Crystal & Symmetry & Method & Resistivity at 300 K (a) [μΩ cm] & Resistivity at 300 K (c) [μΩ cm] \\
\hline
BaPdPtSb$_2$ & I4/mmm, tetragonal & r2SCAN meta-GGA & 29 & 73 \\